Simulation summary

Compound; Case; Functional; Remark; Result
the aqueous cleavage of the B-O bond of B(OH)2-OSi(OH)3 (a cluster model of borosilicate glass) by water (helped by NH4⁺); 3 further explicit waters, etchant at 1 mol/L, associative path; r2SCAN-D4/SMD//B3LYP-D4; this method missed its lab check; "ΔGRC relative to isolated reactants (T = 25 °C) 11.0 kJ mol⁻¹; ΔG of TS1 for B-O bond formation at 25 °C with respect to the separate reactants 41.0 kJ mol⁻¹; Gibbs free energy of the first intermediate (adduct) relative to the separated reactants at 25 °C 32.1 kJ mol⁻¹; ΔG(IM2) relative to isolated reactants (adduct, T = 25 °C) 42.5 kJ mol⁻¹; Gibbs free energy change from the isolated reactants to the third transition state (coupled B-O cleavage and H transfer) at 25 °C 51.6 kJ mol⁻¹; relative Gibbs energy of the post-reaction complex (25 °C, separated reactants as zero) 13.0 kJ mol⁻¹"
Si(NH2)3-N(SiH3)2 + H3PO4 reaction in water (Si–N bond breaking, silicon nitride cluster model); 3 further explicit waters, etchant at 1 mol/L, associative path; ωB97M-V/C-PCM//B3LYP-D4; this method missed its lab check; "ΔGRC relative to isolated reactants (T = 25 °C) 11.6 kJ mol⁻¹; ΔG of TS1 for Si-O bond formation at 25 °C with respect to the separate reactants 20.5 kJ mol⁻¹; Gibbs free energy of the first intermediate (adduct) relative to the separated reactants at 25 °C -18.5 kJ mol⁻¹; ΔG(TS2, 2 H transfers) vs. separated reactants at 25 °C -0.9 kJ mol⁻¹; ΔG(IM2) relative to isolated reactants (adduct, T = 25 °C) -53.6 kJ mol⁻¹; ΔG(TS3, 2 H transfers) vs. separated reactants at 25 °C 0.7 kJ mol⁻¹"
oxidation of the Ge–Ge bond in the germanium cluster model Ge(GeH3)2F–GeH3 by peracetic acid in aqueous solution; 3 further explicit waters, etchant at 1 mol/L, one-step oxidation; ωB97M-V/C-PCM//B3LYP-D4; this method missed its lab check; "ΔGRC relative to isolated reactants (T = 25 °C) 20.8 kJ mol⁻¹; relative Gibbs energy of the post-reaction complex (25 °C, separated reactants as zero) -344.8 kJ mol⁻¹"
the aqueous cleavage of the Si-O bond of Si(OH)2F-OH by HF with H3O⁺; 3 further explicit waters, etchant at 1 mol/L, its parts already together, associative path; ωB97M-V/C-PCM//B3LYP-D4; this method missed its lab check; "ΔGRC relative to isolated reactants (T = 25 °C) 23.4 kJ mol⁻¹; ΔG at 25 °C from the separated reactants to the first transition state (Si–F bond formation with hydrogen transfer) 54.8 kJ mol⁻¹; Gibbs free energy of the first intermediate (adduct) relative to the separated reactants at 25 °C 45.3 kJ mol⁻¹; ΔG(IM2) relative to isolated reactants (adduct, T = 25 °C) 14.1 kJ mol⁻¹; free energy at 25 °C of the third activated complex (cleavage of the Si-O bond) with the separated reactants taken as zero 15.9 kJ mol⁻¹; relative Gibbs energy of the post-reaction complex (25 °C, separated reactants as zero) 2.8 kJ mol⁻¹"
the aqueous cleavage of the Si-O bond of Si(OSiH3)(OH)2-OH (a cluster model of SiO2) by H3PO4; 3 further explicit waters, etchant at 1 mol/L, associative path; ωB97M-V/SMD//B3LYP-D4; this method missed its lab check; "ΔGRC relative to isolated reactants (T = 25 °C) 17.0 kJ mol⁻¹; ΔG at 25 °C from the separated reactants to the first transition state (Si–O bond formation with hydrogen transfer) 54.3 kJ mol⁻¹; Gibbs energy of the addition intermediate at 25 °C measured from the isolated reactants 49.1 kJ mol⁻¹; ΔG‡(TS2) with respect to the separated reactants for Si–O bond scission at 25 °C 53.3 kJ mol⁻¹; relative Gibbs energy of the post-reaction complex (25 °C, separated reactants as zero) 9.9 kJ mol⁻¹"
the aqueous cleavage of the Ge-Si bond of Ge(OSiH3)3-SiH3 (a cluster model of SiGe under its native oxide) by water; 3 further explicit waters, in pure water, direct path with no adduct; r2SCAN-D4/SMD//B3LYP-D4; this method missed its lab check; "ΔGRC relative to isolated reactants (T = 25 °C) 22.0 kJ mol⁻¹; ΔG‡ relative to separated reactants (Ge-O forming, Ge-Si breaking, H transfer, 25 °C) 168.2 kJ mol⁻¹; relative Gibbs energy of the post-reaction complex (25 °C, separated reactants as zero) 9.8 kJ mol⁻¹"
the aqueous cleavage of the Si-O bond of Si(CH3)(OH)2-OSiH3 (a cluster model of a low-k organosilicate) by H3PO4; 3 further explicit waters, etchant at 1 mol/L, associative path; ωB97M-V/C-PCM//B3LYP-D4; this method missed its lab check; "ΔGRC relative to isolated reactants (T = 25 °C) 15.9 kJ mol⁻¹; ΔG of TS1 for Si-O bond formation at 25 °C with respect to the separate reactants 75.7 kJ mol⁻¹; Gibbs energy of the addition intermediate at 25 °C measured from the isolated reactants 70.4 kJ mol⁻¹; Gibbs energy of the Si–O cleavage/H-transfer transition state TS2 at 25 °C relative to the reactants at infinite separation 86.9 kJ mol⁻¹; relative Gibbs energy of the post-reaction complex (25 °C, separated reactants as zero) 19.8 kJ mol⁻¹"
aqueous cleavage of the Si-H bond of Si(SiH3)(NH2)(OH)-H (a cluster model of silicon with nitrogen) by water; 3 further explicit waters, in pure water, associative path; PBE0-D3(BJ)/SMD//B3LYP-D4; this method missed its lab check; "ΔGRC relative to isolated reactants (T = 25 °C) 10.7 kJ mol⁻¹; Gibbs energy change at 25 °C on going from the separated reactants to transition state 1 (Si-O formation accompanied by 2 H transfers) 52.7 kJ mol⁻¹; Gibbs energy of the addition intermediate at 25 °C measured from the isolated reactants -6.2 kJ mol⁻¹; ΔG(TS2) vs. separated reactants (Si-H breaks, 2 H transfers, 25 °C) 68.9 kJ mol⁻¹; relative Gibbs energy of the post-reaction complex (25 °C, separated reactants as zero) -80.0 kJ mol⁻¹"